DFT results

Ca<sub>2</sub>ISb (#166)
functional: r²SCAN+rVV10
lowest optical vibration at Γ: 54 cm⁻¹
highest vibration at Γ, with the longitudinal shift: 226 cm⁻¹

Br<sub>2</sub>O<sub>3</sub>PoZn<sub>2</sub> (#56)
functional: r²SCAN+rVV10
lowest optical vibration at Γ: 15 cm⁻¹
highest vibration at Γ, with the longitudinal shift: 735 cm⁻¹
least principal static permittivity: 8.66

F<sub>3</sub>KLi<sub>2</sub> (#189)
functional: r²SCAN+rVV10
lowest optical vibration at Γ: 92 cm⁻¹
highest vibration at Γ, with the longitudinal shift: 727 cm⁻¹

LiP<sub>2</sub>Pa (#141)
functional: r²SCAN+rVV10
lowest optical vibration at Γ: -21 cm⁻¹
highest vibration at Γ, with the longitudinal shift: 395 cm⁻¹

H<sub>4</sub>Ti<sub>3</sub>Zr (#65)
functional: GGA-PBEsol
lowest optical vibration at Γ: 145 cm⁻¹
highest vibration at Γ, without the longitudinal shift: 1425 cm⁻¹
frequency of H in step with its own copies: 1312 cm⁻¹

KN<sub>3</sub> (#12)
functional: r²SCAN+rVV10
lowest optical vibration at Γ: 144 cm⁻¹
highest vibration at Γ, with the longitudinal shift: 2231 cm⁻¹

CaLiN<sub>2</sub>Y (#156)
functional: r²SCAN+rVV10
lowest optical vibration at Γ: 144 cm⁻¹
highest vibration at Γ, with the longitudinal shift: 590 cm⁻¹
mean frequency of the polar vibrations: 226 cm⁻¹

Te<sub>2</sub>TlY (#166)
functional: r²SCAN+rVV10
lowest optical vibration at Γ: 46 cm⁻¹
highest vibration at Γ, with the longitudinal shift: 195 cm⁻¹